DFT results

wurtzite gallium mononitride, complex formed by a Ca-on-Ga substitution and a Sn-on-Ga substitution (Ca_Ga–Sn_Ga), charge +1, spin 1/2, about C1 symmetry, nucleus: Ga with 4 N at 1.92 to 1.99 Å, 1.99 Å from the atom with the most spin
functional: DD-PBE0 on HSE06 geometries
e²qQ/h for ⁶⁹Ga: 25.5 MHz
net spin within the atom's Voronoi cell: -0.005 electrons